Within r2SCAN+rVV10, the reaction C3H9OSi* + H2 → C3H10OSi + H* at a full inhibitor layer of (dimethylamino)trimethylsilane (bound by SiMe3(NMe2) + H* → SiC3H9* + C2H7N; 2.8 per nm²) on Cu native-oxide surrogate, Cu2O(100) with 5.6 bridging OH per square nanometer (1.43 nm² cell) is found to have a H–Cu bond length of the newly formed bond in the product of 1.57 Å.